Heusler ScNi<sub>2</sub>Al (110), 4.2-Å-thick slab by r2SCAN => surface energy 1.5 J/m²
monoclinic W<sub>5</sub>Mo (110) (C2/m), 12.0-Å-thick slab by r2SCAN+SOC (remark: doubtful: it includes the strain energy of another functional's geometry) => surface energy 4.0 J/m²
tetragonal CaPt<sub>2</sub>Ga<sub>2</sub> (100) (I4/mmm), 4.1-Å-thick slab by HSEsol (remark: doubtful: it includes the strain energy of another functional's geometry) => surface energy 1.2 J/m²
tetragonal sodium gallate (110) (I-42d), 5.5-Å-thick slab by SCAN (remark: doubtful: it includes the strain energy of another functional's geometry) => surface energy 1.2 J/m²